Relaxed structures from a DFT study of the reaction Sn-O-H* + InMe3 → Sn-O-InMe2* + CH4 (next cycle's ligand exchange; following O-H* + SnCl4 → O-SnCl3* + HCl and then O-SnCl3* + H2O → O-SnCl2(OH)* + HCl and then O-SnCl2(OH)* + H2O → O-SnCl(OH)2* + HCl and then O-SnCl(OH)2* + H2O → O-Sn(OH)3* + HCl; the grafted Sn is bonded to one O and one OH of the surface) on α-cristobalite SiO2(101) with 4.9 single silanols per nm²

They can include metastable forms, forms that only their symmetry keeps from distorting, and reference structures, such as a clean host or a free molecule. Many lattices were held, and may come from another functional. Learned potentials proposed many of the starting structures, and made any amorphous part.

A slab (2 C, 23 H, 1 In, 67 O, 32 Si and 1 Sn atoms), relaxed in r2SCAN+rVV10 with the first 40 atoms held:
126
Lattice="12.8567 0 0 -2.0524 12.6918 0 0 0 27.5" pbc="T T F"
H 7.08 2.814 6
H 3.353 5.987 6
H -0.375 9.16 6
H 8.755 12.333 6
H 1.73 0.184 6.474
H 10.859 3.357 6.474
H 7.132 6.53 6.474
H 3.405 9.703 6.474
O 5.86 1.102 7.332
O 2.133 4.275 7.332
O 11.262 7.448 7.332
O 7.535 10.621 7.332
Si 6.589 2.542 7.355
Si 2.862 5.715 7.355
Si -0.866 8.888 7.355
Si 8.264 12.061 7.355
Si 2.254 0.294 7.843
O 9.266 0.518 7.774
Si 11.383 3.467 7.843
O 5.539 3.691 7.774
Si 7.656 6.64 7.843
O 1.812 6.864 7.774
Si 3.929 9.813 7.843
O 10.942 10.037 7.774
O 0 2.816 7.898
O 9.129 5.989 7.898
O 5.402 9.162 7.898
O 1.675 12.335 7.898
Si 5.232 0.017 8.345
O 2.383 1.84 8.29
Si 1.505 3.19 8.345
O 11.512 5.013 8.29
Si 10.634 6.363 8.345
O 7.785 8.186 8.29
Si 6.907 9.536 8.345
O 4.058 11.358 8.29
O 7.806 2.577 8.414
O 4.078 5.75 8.414
O 0.351 8.923 8.414
O 9.48 12.096 8.414
Si 9.109 1.721 8.848
Si 10.778 11.238 8.849
O 10.409 2.677 8.867
Si 5.376 4.893 8.857
O 6.682 5.846 8.865
Si 1.649 8.064 8.851
O 2.953 9.02 8.867
O -0.772 12.19 8.867
O 5.247 0.647 9.835
O 1.557 3.836 9.818
O 10.642 7.001 9.83
O 6.936 10.152 9.836
O 8.94 1.133 10.347
O 1.432 7.474 10.338
O 10.553 10.666 10.34
O 5.178 4.33 10.358
O 0.127 2.133 11.201
Si 4.59 0.389 11.285
Si 0.89 3.563 11.255
O 9.204 5.351 11.274
Si 10 6.762 11.291
O 5.5 8.475 11.282
Si 6.303 9.875 11.289
O 1.792 11.647 11.261
O -0.156 4.747 11.58
O 5.281 11.095 11.627
O 3.585 1.585 11.667
O 9 7.975 11.656
Si 9.458 1.367 11.864
Si 5.675 4.52 11.892
Si 1.941 7.645 11.864
Si 11.094 10.854 11.854
O 3.412 7.016 12.05
O -0.303 10.188 11.999
O 10.921 0.746 12.121
O 7.143 3.877 12.086
O 9.546 2.927 12.24
O -1.603 12.416 12.241
O 5.796 6.074 12.311
O 2.072 9.207 12.265
O 5.786 0.402 12.395
Si 12.478 1.104 12.353
O 2.036 3.581 12.393
Si 8.675 4.286 12.38
O 11.182 6.747 12.395
Si 4.931 7.44 12.413
O 7.455 9.928 12.419
Si 1.221 10.581 12.354
Si -0.369 5.86 12.742
Si 5.089 12.283 12.686
O 8.404 0.572 12.818
Si 3.357 2.736 12.798
O 4.642 3.718 12.846
O 0.91 6.849 12.825
Si 8.803 9.104 12.809
O 10.061 10.115 12.848
O -0.146 1.802 13.81
O 1.359 11.229 13.819
O 8.801 4.901 13.874
O 5.142 8.09 13.869
H 0.762 1.766 14.15
O 3.003 2.094 14.239
H -0.444 4.174 14.207
O -0.68 5.109 14.152
H 9.686 5.119 14.195
O 4.796 11.602 14.185
O 8.668 8.474 14.29
H 4.463 8.596 14.405
H 5.264 10.777 14.396
H 7.897 7.923 14.459
H 3.653 1.519 14.698
H 0.41 8.262 15.181
Sn 2.726 11.207 15.224
O 3.602 9.498 15.444
H 5.722 0.833 15.465
O 4.836 0.465 15.554
H 0.856 6.632 15.712
C 0.68 7.654 16.047
H -0.154 7.65 16.751
O 1.691 10.724 16.911
In 2.403 8.516 16.975
H 0.805 11.081 17.026
H 4.563 7.732 18.405
C 3.737 8.403 18.645
H 4.138 9.399 18.839
H 3.234 8.036 19.54

A slab (2 C, 23 H, 1 In, 67 O, 32 Si and 1 Sn atoms), relaxed in r2SCAN+rVV10 with the first 40 atoms held:
126
Lattice="12.8567 0 0 -2.0524 12.6918 0 0 0 27.5" pbc="T T F"
H 7.08 2.814 6
H 3.353 5.987 6
H -0.375 9.16 6
H 8.755 12.333 6
H 1.73 0.184 6.474
H 10.859 3.357 6.474
H 7.132 6.53 6.474
H 3.405 9.703 6.474
O 5.86 1.102 7.332
O 2.133 4.275 7.332
O 11.262 7.448 7.332
O 7.535 10.621 7.332
Si 6.589 2.542 7.355
Si 2.862 5.715 7.355
Si -0.866 8.888 7.355
Si 8.264 12.061 7.355
Si 2.254 0.294 7.843
O 9.266 0.518 7.774
Si 11.383 3.467 7.843
O 5.539 3.691 7.774
Si 7.656 6.64 7.843
O 1.812 6.864 7.774
Si 3.929 9.813 7.843
O 10.942 10.037 7.774
O 0 2.816 7.898
O 9.129 5.989 7.898
O 5.402 9.162 7.898
O 1.675 12.335 7.898
Si 5.232 0.017 8.345
O 2.383 1.84 8.29
Si 1.505 3.19 8.345
O 11.512 5.013 8.29
Si 10.634 6.363 8.345
O 7.785 8.186 8.29
Si 6.907 9.536 8.345
O 4.058 11.358 8.29
O 7.806 2.577 8.414
O 4.078 5.75 8.414
O 0.351 8.923 8.414
O 9.48 12.096 8.414
Si 1.646 8.063 8.85
Si 10.778 11.239 8.848
Si 9.107 1.719 8.854
O 10.409 2.674 8.867
Si 5.378 4.897 8.86
O 6.685 5.845 8.864
O 2.953 9.017 8.868
O -0.773 12.191 8.866
O 5.254 0.646 9.835
O 1.553 3.818 9.829
O 10.643 6.995 9.831
O 6.97 10.155 9.83
O 1.406 7.473 10.333
O 10.548 10.663 10.336
O 8.922 1.14 10.356
O 5.178 4.376 10.377
O 0.079 2.138 11.211
O 5.514 8.447 11.208
O 1.732 11.657 11.208
Si 4.574 0.377 11.272
Si 0.876 3.55 11.263
O 9.229 5.314 11.268
Si 9.999 6.741 11.287
Si 6.305 9.855 11.261
O -0.146 4.756 11.587
O 5.271 11.07 11.564
O 3.598 1.598 11.653
O 8.98 7.939 11.652
Si 9.404 1.339 11.891
Si 5.649 4.568 11.919
Si 1.916 7.661 11.855
Si 11.064 10.856 11.855
O 3.388 7.033 12.025
O -0.334 10.192 12.024
O 10.879 0.739 12.144
O 7.119 3.938 12.124
O 2.049 9.227 12.237
O -1.64 12.419 12.241
O 9.477 2.895 12.3
Si 1.196 10.601 12.328
O 5.747 0.33 12.403
Si 12.435 1.103 12.36
O 2.01 3.539 12.416
Si 8.664 4.291 12.399
O 5.751 6.115 12.386
O 11.176 6.746 12.397
Si 4.896 7.494 12.382
O 7.429 9.886 12.421
Si -0.37 5.868 12.745
Si 5.05 12.207 12.676
O 8.356 0.509 12.824
Si 3.36 2.728 12.8
O 4.61 3.751 12.849
O 0.9 6.869 12.837
Si 8.787 9.074 12.802
O 10.022 10.114 12.834
O -0.18 1.795 13.821
O 5.039 8.323 13.759
O 1.379 11.276 13.775
O 8.834 4.957 13.872
H 5.131 10.468 14.115
O 4.755 11.372 14.102
H 0.728 1.742 14.156
O 3.053 2.058 14.24
H -0.428 4.182 14.212
O -0.683 5.113 14.156
H 9.738 5.094 14.186
O 8.692 8.434 14.281
H 8.124 7.666 14.398
H 4.297 8.575 14.397
H 3.733 1.484 14.652
H 0.07 8.541 15.019
Sn 2.74 11.152 15.179
O 3.359 9.337 15.424
O 4.99 0.412 15.462
H 0.12 6.92 15.742
C 0.159 7.988 15.957
H 5.051 0.622 16.401
H -0.684 8.245 16.603
In 1.992 8.543 16.914
O 1.65 10.835 16.905
H 0.762 11.212 16.904
H 3.927 7.363 18.403
C 3.264 8.206 18.601
H 3.871 9.1 18.751
H 2.694 8 19.508

A slab (2 C, 23 H, 1 In, 67 O, 32 Si and 1 Sn atoms), relaxed in r2SCAN+rVV10 with the first 40 atoms held:
126
Lattice="12.8567 0 0 -2.0524 12.6918 0 0 0 27.5" pbc="T T F"
H 7.08 2.814 6
H 3.353 5.987 6
H -0.375 9.16 6
H 8.755 12.333 6
H 1.73 0.184 6.474
H 10.859 3.357 6.474
H 7.132 6.53 6.474
H 3.405 9.703 6.474
O 5.86 1.102 7.332
O 2.133 4.275 7.332
O 11.262 7.448 7.332
O 7.535 10.621 7.332
Si 6.589 2.542 7.355
Si 2.862 5.715 7.355
Si -0.866 8.888 7.355
Si 8.264 12.061 7.355
Si 2.254 0.294 7.843
O 9.266 0.518 7.774
Si 11.383 3.467 7.843
O 5.539 3.691 7.774
Si 7.656 6.64 7.843
O 1.812 6.864 7.774
Si 3.929 9.813 7.843
O 10.942 10.037 7.774
O 0 2.816 7.898
O 9.129 5.989 7.898
O 5.402 9.162 7.898
O 1.675 12.335 7.898
Si 5.232 0.017 8.345
O 2.383 1.84 8.29
Si 1.505 3.19 8.345
O 11.512 5.013 8.29
Si 10.634 6.363 8.345
O 7.785 8.186 8.29
Si 6.907 9.536 8.345
O 4.058 11.358 8.29
O 7.806 2.577 8.414
O 4.078 5.75 8.414
O 0.351 8.923 8.414
O 9.48 12.096 8.414
Si 9.109 1.722 8.847
Si 1.65 8.064 8.849
Si 10.779 11.238 8.849
O 10.409 2.678 8.866
Si 5.376 4.891 8.855
O 6.68 5.847 8.865
O 2.953 9.022 8.867
O -0.772 12.191 8.867
O 5.248 0.662 9.827
O 1.552 3.838 9.82
O 10.646 7.008 9.825
O 6.912 10.15 9.84
O 8.95 1.133 10.346
O 5.178 4.307 10.347
O 1.449 7.467 10.335
O 10.563 10.662 10.34
O 0.14 2.143 11.221
Si 4.598 0.41 11.279
Si 0.9 3.574 11.267
O 9.196 5.369 11.264
Si 9.997 6.776 11.283
O 5.478 8.512 11.339
Si 6.297 9.903 11.309
O 1.813 11.66 11.259
O -0.14 4.76 11.607
O 8.999 7.993 11.642
O 3.576 1.593 11.661
O 5.293 11.132 11.664
Si 9.477 1.385 11.858
Si 5.69 4.502 11.874
Si 1.959 7.647 11.859
Si -1.745 10.853 11.851
O -0.279 10.194 11.992
O 10.934 0.75 12.12
O 7.159 3.859 12.067
O 3.422 7.005 12.069
O 9.581 2.95 12.21
O 2.108 9.213 12.24
O -1.59 12.416 12.235
O 5.819 6.063 12.26
Si 1.249 10.582 12.338
O 5.795 0.455 12.38
Si 12.491 1.103 12.363
O 2.053 3.596 12.4
Si 8.684 4.29 12.364
O 11.177 6.763 12.388
Si 4.949 7.416 12.427
O 7.472 9.954 12.416
Si -0.368 5.89 12.747
Si 5.094 12.34 12.704
O 8.417 0.62 12.824
Si 3.368 2.739 12.799
O 4.66 3.714 12.845
O 0.904 6.889 12.822
Si 8.811 9.116 12.802
O 10.086 10.109 12.849
O -0.136 1.778 13.829
O 1.4 11.204 13.813
O 8.8 4.896 13.862
O 5.19 7.952 13.924
H 0.774 1.748 14.165
O 3.011 2.094 14.239
H 9.682 5.109 14.193
O -0.697 5.186 14.176
O 4.775 11.725 14.214
H -0.368 4.289 14.313
O 8.665 8.476 14.278
H 7.873 7.954 14.445
H 4.619 8.602 14.417
H 5.232 10.92 14.518
H 3.627 1.497 14.711
H 2.56 6.541 15.155
Sn 2.729 11.142 15.245
O 3.908 9.626 15.501
H 0.977 7.173 15.627
O 4.726 0.367 15.716
H 5.61 0.753 15.713
C 1.945 6.842 16.006
H 0.64 10.365 16.617
H 1.793 5.98 16.657
O 1.595 10.333 16.738
In 2.924 8.44 17.035
C 3.867 8.991 18.876
H 4.042 10.068 18.878
H 4.823 8.476 18.982
H 3.235 8.732 19.727

A slab (2 C, 23 H, 1 In, 67 O, 32 Si and 1 Sn atoms), relaxed in r2SCAN+rVV10 with the first 40 atoms held:
126
Lattice="12.8567 0 0 -2.0524 12.6918 0 0 0 27.5" pbc="T T F"
H 7.08 2.814 6
H 3.353 5.987 6
H -0.375 9.16 6
H 8.755 12.333 6
H 1.73 0.184 6.474
H 10.859 3.357 6.474
H 7.132 6.53 6.474
H 3.405 9.703 6.474
O 5.86 1.102 7.332
O 2.133 4.275 7.332
O 11.262 7.448 7.332
O 7.535 10.621 7.332
Si 6.589 2.542 7.355
Si 2.862 5.715 7.355
Si -0.866 8.888 7.355
Si 8.264 12.061 7.355
Si 2.254 0.294 7.843
O 9.266 0.518 7.774
Si 11.383 3.467 7.843
O 5.539 3.691 7.774
Si 7.656 6.64 7.843
O 1.812 6.864 7.774
Si 3.929 9.813 7.843
O 10.942 10.037 7.774
O 0 2.816 7.898
O 9.129 5.989 7.898
O 5.402 9.162 7.898
O 1.675 12.335 7.898
Si 5.232 0.017 8.345
O 2.383 1.84 8.29
Si 1.505 3.19 8.345
O 11.512 5.013 8.29
Si 10.634 6.363 8.345
O 7.785 8.186 8.29
Si 6.907 9.536 8.345
O 4.058 11.358 8.29
O 7.806 2.577 8.414
O 4.078 5.75 8.414
O 0.351 8.923 8.414
O 9.48 12.096 8.414
Si 9.11 1.721 8.848
Si 1.651 8.065 8.849
Si 10.779 11.238 8.848
O 10.408 2.678 8.865
Si 5.377 4.892 8.855
O 6.68 5.848 8.865
O 2.953 9.023 8.868
O -0.772 12.191 8.867
O 5.248 0.66 9.828
O 1.545 3.836 9.823
O 10.64 7.012 9.823
O 6.913 10.156 9.837
O 8.954 1.127 10.345
O 5.182 4.306 10.348
O 1.455 7.467 10.336
O 10.563 10.653 10.335
O 0.126 2.156 11.237
Si 4.593 0.414 11.278
Si 0.894 3.582 11.273
O 9.196 5.373 11.27
Si 9.991 6.783 11.282
O 5.479 8.516 11.327
Si 6.293 9.909 11.303
O 1.798 11.671 11.263
O -0.134 4.778 11.616
O 8.99 7.997 11.642
O 3.577 1.605 11.653
O 5.284 11.136 11.656
Si -1.747 10.851 11.845
Si 9.478 1.381 11.858
Si 5.692 4.506 11.874
Si 1.965 7.657 11.86
O -0.283 10.188 11.994
O 10.932 0.745 12.132
O 7.16 3.863 12.075
O 3.425 7.014 12.081
O 9.58 2.948 12.201
O 2.114 9.225 12.232
O -1.587 12.415 12.213
O 5.822 6.068 12.254
Si 1.243 10.584 12.339
O 5.788 0.455 12.383
Si 12.49 1.099 12.369
O 2.051 3.601 12.404
Si 8.688 4.289 12.368
O 11.176 6.781 12.381
Si 4.957 7.423 12.423
O 7.465 9.964 12.413
Si -0.371 5.914 12.748
Si 5.088 12.341 12.701
O 8.411 0.62 12.822
Si 3.369 2.746 12.797
O 4.658 3.723 12.845
O 0.906 6.907 12.826
Si 8.802 9.124 12.8
O 10.079 10.113 12.843
O -0.124 1.744 13.843
O 1.393 11.199 13.818
O 8.815 4.884 13.868
O 5.213 7.969 13.914
H 0.792 1.73 14.16
O 3.016 2.093 14.235
H 9.701 5.091 14.193
O -0.719 5.23 14.182
O 4.773 11.716 14.21
O 8.648 8.489 14.277
H -0.296 4.39 14.395
H 7.835 8 14.449
H 4.632 8.609 14.416
H 5.243 10.916 14.504
H 3.631 1.491 14.7
H 2.573 6.509 15.144
Sn 2.73 11.121 15.241
O 3.906 9.601 15.484
H 0.988 7.123 15.633
O 4.715 0.343 15.723
H 5.596 0.73 15.776
C 1.962 6.8 16.001
H 1.827 5.935 16.653
O 1.613 10.3 16.741
H 0.656 10.359 16.661
In 2.934 8.408 17.021
H 4.273 9.992 18.74
C 3.885 8.978 18.851
H 4.711 8.307 19.094
H 3.167 8.961 19.673

A slab (2 C, 23 H, 1 In, 67 O, 32 Si and 1 Sn atoms), relaxed in r2SCAN+rVV10 with the first 40 atoms held:
126
Lattice="12.8567 0 0 -2.0524 12.6918 0 0 0 27.5" pbc="T T F"
H 7.08 2.814 6
H 3.353 5.987 6
H -0.375 9.16 6
H 8.755 12.333 6
H 1.73 0.184 6.474
H 10.859 3.357 6.474
H 7.132 6.53 6.474
H 3.405 9.703 6.474
O 5.86 1.102 7.332
O 2.133 4.275 7.332
O 11.262 7.448 7.332
O 7.535 10.621 7.332
Si 6.589 2.542 7.355
Si 2.862 5.715 7.355
Si -0.866 8.888 7.355
Si 8.264 12.061 7.355
Si 2.254 0.294 7.843
O 9.266 0.518 7.774
Si 11.383 3.467 7.843
O 5.539 3.691 7.774
Si 7.656 6.64 7.843
O 1.812 6.864 7.774
Si 3.929 9.813 7.843
O 10.942 10.037 7.774
O 0 2.816 7.898
O 9.129 5.989 7.898
O 5.402 9.162 7.898
O 1.675 12.335 7.898
Si 5.232 0.017 8.345
O 2.383 1.84 8.29
Si 1.505 3.19 8.345
O 11.512 5.013 8.29
Si 10.634 6.363 8.345
O 7.785 8.186 8.29
Si 6.907 9.536 8.345
O 4.058 11.358 8.29
O 7.806 2.577 8.414
O 4.078 5.75 8.414
O 0.351 8.923 8.414
O 9.48 12.096 8.414
Si 1.645 8.065 8.849
Si 10.776 11.237 8.847
Si 9.109 1.721 8.851
O 10.41 2.677 8.867
Si 5.377 4.894 8.858
O 6.684 5.845 8.865
O 2.953 9.017 8.868
O -0.773 12.189 8.868
O 5.252 0.638 9.839
O 1.55 3.822 9.828
O 10.671 7.005 9.823
O 6.948 10.149 9.839
O 1.396 7.487 10.335
O 10.532 10.653 10.328
O 8.941 1.147 10.354
O 5.188 4.337 10.364
O 0.157 2.096 11.226
O 9.269 5.288 11.221
O 5.542 8.435 11.249
O 1.817 11.606 11.249
Si 4.612 0.351 11.292
Si 0.912 3.528 11.276
Si 10.03 6.719 11.27
Si 6.326 9.844 11.296
O -0.133 4.705 11.636
O 8.992 7.897 11.64
O 3.595 1.535 11.691
O 5.3 11.051 11.655
Si 1.955 7.626 11.845
Si 11.092 10.809 11.836
Si 9.461 1.341 11.877
Si 5.686 4.516 11.898
O 3.424 6.982 11.939
O -0.298 10.14 11.926
O 10.93 0.723 12.11
O 7.17 3.901 12.087
O -1.604 12.364 12.248
O 9.548 2.895 12.298
O 2.084 9.181 12.294
Si 1.211 10.547 12.325
O 5.802 0.361 12.403
Si 12.488 1.059 12.364
O 2.071 3.545 12.403
Si 8.71 4.276 12.361
O 5.779 6.055 12.367
O 11.203 6.727 12.384
Si 4.921 7.441 12.392
O 7.486 9.88 12.424
Si 5.098 12.234 12.723
O 8.415 0.533 12.821
Si 3.389 2.697 12.81
O 4.679 3.673 12.846
Si -0.347 5.854 12.759
O 0.939 6.833 12.832
Si 8.82 9.028 12.793
O 10.076 10.045 12.829
O -0.145 1.733 13.831
O 8.88 4.987 13.822
O 4.972 8.173 13.803
O 1.265 11.221 13.784
H 0.753 1.671 14.191
H 9.783 5.009 14.171
O -0.694 5.17 14.197
O 4.8 11.588 14.218
O 3.053 2.082 14.268
H 8.513 7.39 14.261
O 8.679 8.34 14.251
H -0.316 4.3 14.37
H 3.689 9.3 14.444
H 5.367 10.846 14.47
H 3.71 1.537 14.746
H 3.596 5.19 14.902
H 2.281 6.356 15.146
H 5.773 0.546 15.339
O 3.325 9.466 15.347
Sn 2.351 11.19 15.397
C 3.187 5.937 15.587
O 4.874 0.388 15.652
In 4.626 7.502 15.802
H 6.853 8.93 16.221
H 2.949 5.456 16.536
C 6.19 8.422 16.924
H 0.854 10.091 17.033
O 1.234 10.974 16.976
H 6.771 7.688 17.484
H 5.769 9.143 17.627
